Calculated properties

We ran rev-vdW-DF2//r2SCAN+rVV10 on the reaction O-H* + Mo(NtBu)2(NMe2)2 → O-Mo(NtBu)2(NMe2)* + HNMe2 (Mo(NtBu)2(NMe2)2 = bis(tert-butylimido)bis(dimethylamido)molybdenum) at a full inhibitor layer of acetic acid (bound by AcOH + OH* → C2H3O2* + H2O; 3.4 per nm²) on amorphous SiO2 with 4.1 OH per nm² (1.45 nm² cell) (remark: not checked against measurements; an unconfirmed saddle; one patch of a glass that a learned potential made; the slab has a lower form) and found that its transition-state energy (relative to the separated reactants) is -0.08 eV and its activation barrier (from the adsorbed state) is 0.69 eV.